Simulation summary

[PBEsol on HSE06 geometries] monoclinic HfO₂ (P2₁/c, No. 14), Cuᵢ-Lu_Hf, charge +1, spin 1/2, about C1 symmetry, nucleus: Hf with 7 O at 2.05 to 2.20 Å and 1 Cu at 2.55 Å, 2.55 Å from the atom with the most spin (remark: hardly checked against measurements for such a metal; the isotropic part lacks core polarization): ¹⁷⁷Hf Fermi contact hyperfine interaction = -5.40 MHz, ¹⁷⁷Hf anisotropic hyperfine parameter b (A∥ = a + 2b) = -0.22 MHz
[DD-PBE0 on HSE06 geometries] HfSiO₄ (I4₁/amd, No. 141), v_O-Al_Si, charge 0, spin 1/2, about Cs symmetry, nucleus: Hf with 7 O at 2.05 to 2.24 Å, 3.64 Å from the atom with the most spin (remark: the isotropic part lacks core polarization): ¹⁷⁷Hf Fermi contact hyperfine interaction = 76.7 MHz, ¹⁷⁷Hf anisotropic hyperfine parameter b (A∥ = a + 2b) = 9.05 MHz
[HSE06] HfZrO4 (Pc), Mg on Hf's site next to a vacancy of O, polar orthorhombic phase, Hf and Zr in alternate (001) planes, charge -1, spin 1/2, on the O site with 2 Hf and 1 Zr at a mean 2.11 Å, about C1 symmetry, nucleus: Hf with 6 O at 2.01 to 2.23 Å, 3.58 Å from the atom with the most spin (remark: the isotropic part lacks core polarization): ¹⁷⁷Hf Fermi contact hyperfine interaction = 81.0 MHz, ¹⁷⁷Hf anisotropic hyperfine parameter b (A∥ = a + 2b) = 9.36 MHz